First-principles data

When $\mathrm{Mg_{Hf}}$ in o-hafnium(IV) oxide (Pca2$_1$) (net spin 0 μB at charge 0 and 1 μB at charge -1) is calculated with HISS (remark: one charge is never the lowest (negative U); such values missed their lab check), the relaxation energy (charge -1, from the geometry of charge 0) is 4.74 eV.

We ran HISS on $\mathrm{Ag_{Zr}}$ in monoclinic zirconium(IV) oxide (P2$_1$/c) (net spin 1 μB at charge +2 and 0 μB at charge +1, in a metastable form at charge +1) (remark: the same atoms are lower as another defect; such values missed their lab check) and found that its relaxation energy (charge +2, from the geometry of charge +1) is 1.25 eV, its Huang Rhys factor (charge +2, from the geometry of charge +1) is 31, its effective phonon energy (charge +2, along the +2/+1 configuration coordinate) is 36 meV, its relaxation energy (charge +1, from the geometry of charge +2) is 1.33 eV, its Huang Rhys factor (charge +1, from the geometry of charge +2) is 30 and its effective phonon energy (charge +1, along the +2/+1 configuration coordinate) is 39 meV.